DFT results

r²SCAN run on orthorhombic MgIrIn₂ (#63) finished: second-order elastic constant C11 = 99.0 GPa, second-order elastic constant C12 = 82.0 GPa, second-order elastic constant C13 = 86.4 GPa, second-order elastic constant C22 = 119 GPa, second-order elastic constant C23 = 75.7 GPa, second-order elastic constant C33 = 141 GPa
r²SCAN run on tetragonal Sr₂Ir₃CuGa₄ (#115) finished: second-order elastic constant C11 = 156 GPa, second-order elastic constant C12 = 65.1 GPa, second-order elastic constant C13 = 103 GPa, second-order elastic constant C33 = 155 GPa, second-order elastic constant C44 = 36.9 GPa, second-order elastic constant C66 = 15.8 GPa